Ru(0001) surface with a (2×2) overlayer of O in hcp hollows at 0.25 ML coverage, band of the Ru-O stretch of O bonded to three Ru and Ti (the lower in wavenumber of 2 such; 2 modes per cell) at the reacting site after the step Ti(NMe2)4 → Ti(NMe2)3* + NMe2*, 1.0 nm² cell by r2SCAN+rVV10 (remark: such values missed their lab check in r2SCAN+rVV10; the product may have lower forms) -> minimum harmonic wavenumber among the band's modes 426 cm⁻¹, highest harmonic normal-mode frequency within the band 431 cm⁻¹
OH-terminated α-Al$_{2}$O$_{3}$(0001) with 15.3 bridging OH nm⁻², band of the O-C stretch of CH3 bonded to O (2 modes per cell) at the reacting site after the step O-H* + SiPh(OMe)3 → O-SiPh(OMe)2* + MeOH, 1.4 nm² cell by r2SCAN+rVV10 (remark: such values missed their lab check in r2SCAN+rVV10; the product may have lower forms) -> minimum harmonic wavenumber among the band's modes 1088 cm⁻¹, highest harmonic normal-mode frequency within the band 1104 cm⁻¹
α-cristobalite SiO$_{2}$(101) slab bearing 4.9 single silanols (≡Si-OH) per square nanometer of surface, band of the Si-O stretch of OH bonded to Si (mixed with the motion of the slab's own bonds; the higher in wavenumber of 2 such; 2 modes per cell) at the reacting site after the step O-SiMe3* + HfCl4 → O-HfCl3* + SiMe3Cl (earlier: SiMe3(NMe2) binds at O-H and loses NMe2 as HNMe2), 1.6 nm² cell by r2SCAN+rVV10 (remark: such values missed their lab check in r2SCAN+rVV10; the product may have lower forms) -> minimum harmonic wavenumber among the band's modes 967 cm⁻¹, highest harmonic normal-mode frequency within the band 989 cm⁻¹, ω$_{harm}$ for an E-field along the surface normal 973 cm⁻¹, harmonic wavenumber ν̃ probed by an in-plane electric field 985 cm⁻¹